Compound	Space group	Functional	Remark	Highest-frequency Γ mode without LO–TO splitting [cm^-1]
ScAl3N4	P3m1	DFT (r2SCAN)	without LO-TO splitting	825